WSSe (P-3m1), -2.4% biaxial strain in the (0001) plane by PBEsol on HSE06 bands + SOC -> orientation-averaged electron mobility at 300 K 287.1 cm²/(V s), electron mobility at 300 K averaged over directions in the strained plane 281.0 cm²/(V s), electron mobility μ_⊥ (perpendicular to the strained plane, T = 300 K) 299.3 cm²/(V s), isotropically averaged hole mobility (T = 300 K) 191.1 cm²/(V s), mean in-plane hole mobility at 300 K (plane of strain) 217.6 cm²/(V s), μ_h (300 K, perpendicular to the strained plane) 138.3 cm²/(V s)